Simulation summary

[HSEsol] IGZO (space group P2/m, #10), Ag dopant on a Ga site, no cation disorder, lowest-energy defect geometry at each charge (remark: the supercell may bias an open shell's anisotropy; not checked against measurements): lowest eigenvalue of the elastic dipole tensor in charge state -1, with the Fermi level at the VBM (positive for lattice expansion) = 5.3 eV, P_2 (principal elastic dipole components ordered P_1 ≤ P_2 ≤ P_3, positive = expansive), q = -1, E_F = E_VBM = 11.1 eV, largest principal value of the elastic dipole tensor in charge state -1 with the Fermi level at the VBM (positive for lattice expansion) = 15.1 eV
[r2SCAN ΔSCF on r2SCAN+rVV10 geometries] (101) face of alpha-cristobalite SiO₂ carrying 4.9 hydroxyls per square nanometre as single silanols, C atom (in C3H8ClOSi; bonded to 3 H and C) of the adsorbed product of the step O-Si(nPr)Cl2* + H2O → O-Si(nPr)Cl(OH)* + HCl (earlier: Si(nPr)Cl3 binds at O-H and loses Cl as HCl), adsorbate coverage of 0.61 per nm² (remark: its lab check passed, but had no case like this; the product may have lower forms): C 1s binding energy (referenced to the vacuum level of the adsorbate-free surface, calibrated to one measured line) = 289.95 eV